Computed values

| Compound | Symmetry | System | Method | Remark | Result |
|---|---|---|---|---|---|
| Fe$_2$PdNi$_9$ | Cmmm, no. 65 | - | EAM (force field) | - | volume 11 Å^3/atom |
| Ti$_6$AlSiC$_4$ | P$\bar{6}$m2, no. 187 | uniaxially strained by +2% along [1$\bar{1}$00] | PET-OMat-S (machine-learned potential) | - | energy difference ΔE with respect to the unstrained lattice 4.287 meV per atom; longitudinal stress in uniaxial tension (+) or compression (−) 5.500 GPa |
| sillimanite (Al$_2$SiO$_5$) | Pnma, no. 62 | uniaxially strained by +2% along [001] | GGA-PBEsol | - | energy difference ΔE with respect to the unstrained lattice 2.787 meV per atom; longitudinal stress in uniaxial tension (+) or compression (−) 4.518 GPa |
| ScTaO4 | Cmc21 | at 10 GPa | r²SCAN | doubtful | effective mass of electrons 1.86 m0 |